Simulation summary

formula  system  method  force on the GaCl group directed back towards the surface at 17.08 fs [eV/Å]  force on the GaCl group directed back towards the surface at 36.2 fs [eV/Å]  force on the GaCl group directed back towards the surface at 57.67 fs [eV/Å]  force on the GaCl group directed back towards the surface at 87.1 fs [eV/Å]  force on the GaCl group directed back towards the surface at 122.82 fs [eV/Å]  force on the GaCl group directed back towards the surface at 185.34 fs [eV/Å]
(110) surface of GaAs, initially bare, with 1.5 chlorine atoms added per square nanometer  recoil ejection of GaCl from the surface, 5.022 eV of recoil energy imparted along the outward normal to the entire GaCl moiety, attached via 3 Ga–As bonds with its Ga lying 1.79 Å beneath the topmost atom, 1.35 nm² simulation cell, 0 K, single run  r2SCAN molecular dynamics  1.77  2.22  2.19  1.73  1.31  0.44